## Ni(CO)3 on Al/Ni-terminated NiAl(110)
RPBE//rev-vdW-DF2 results
remark: the same calculation in rev-vdW-DF2 missed its lab check
formation energy ΔEf with respect to solid nickel and gaseous CH4, H2O and H2: 5.53 eV

## RuOCp adsorbed on Ru(0001)
RPBE//rev-vdW-DF2 results
remark: the same calculation in rev-vdW-DF2 missed its lab check
formation energy ΔEf with respect to solid ruthenium and gaseous CH4, H2O and H2: 6.63 eV